Computed values

Calculations on ordered GeS0.5Te0.5 (Pm, no. 6) with r2SCAN+rVV10 yield an E_onset (α = 10 μm⁻¹) of 0.932 eV, a R(589 nm) of 43.53 %, an extinction coefficient at 589 nm of 1.306, an index of refraction at 193 nm of 1.145 and an extinction coefficient at 193 nm of 2.287.
Calculations on CuBSeS (P-4, no. 81) (superlattice with a 2 + 2 repeat) with HSE06 hybrid DFT yield an E_onset (α = 10 μm⁻¹) of 3.920 eV, a R(589 nm) of 21.77 %, an index of refraction at 589 nm of 2.749, an extinction coefficient at 589 nm of 0.000, an index of refraction at 193 nm of 2.384 and an extinction coefficient at 193 nm of 1.813.